Simulation summary

MACE-MPA-0 (machine-learned potential) run on rhombohedral LaAuO2 [R-3m], +1.5% biaxial strain in the (0001) plane finished: energy relative to the unstrained cell = 3.781 meV/atom, mean in-plane stress, positive in tension = 2.029 GPa